Calculated properties

- La₂Sb in I4/mmm, +2.4% biaxial strain in the (001) plane: r2SCAN DOS within ~0.2 eV of E_F 1.306 states/eV per atom, strain-induced change in total energy 11.42 meV atom⁻¹, mean in-plane stress σ_∥ (positive = tensile) 2.165 GPa
- ZrB in Pnma, on the lattice of TiB: r2SCAN+SOC DOS within ~0.2 eV of E_F 0.497 states/eV per atom
- Ir2PtPd in P4/mmm: r2SCAN+rVV10 DOS within ~0.2 eV of E_F 1.154 states/eV per atom, mean Fermi speed 4.018 10⁵ m/s
- Ti₆CoPt in I4/mmm, +1% biaxial strain in the (001) plane: PBEsol (remark: doubtful: the average over energy may be far from the value at the Fermi level itself, and can even change the other way) DOS within ~0.2 eV of E_F 1.236 states/eV per atom
- YRu₃AlSb in P6̄m2: PBEsol (remark: doubtful) DOS within ~0.2 eV of E_F 0.959 states/eV per atom
- WTi2Ge2Si4 in C2/m: PBEsol DOS within ~0.2 eV of E_F 0.433 states/eV per atom
- HfN in P6₃/mmc, -2.25% uniaxial strain along [0001]: HISS DOS within ~0.2 eV of E_F 0.176 states/eV per atom, strain-induced change in total energy 11.24 meV atom⁻¹, uniaxial normal stress (compression negative) -14.28 GPa
- Br in I4/mmm: LDA DOS within ~0.2 eV of E_F 0.391 states/eV per atom, mean Fermi speed 13.70 10⁵ m/s